When Cu2Pd6Mg [#136] is calculated with r2SCAN meta-GGA, the plasma frequency ωp is 4.48 eV, the root mean square (RMS) electron velocity on the Fermi surface is 4.07 ×10⁵ m/s, the ρ0λ product is 12.0 ×10⁻¹⁶ Ω m², the smallest principal plasma frequency is 4.44 eV, the ωp,max is 4.57 eV and the resistivity scaling figure of merit ρλ for the best axis is 10.5 ×10⁻¹⁶ Ω m².
We ran r2SCAN meta-GGA on InNi6Sc13 [#166] and found that its position of the reflectivity dip is 420 nm and its R at the reflectance dip is 46 %.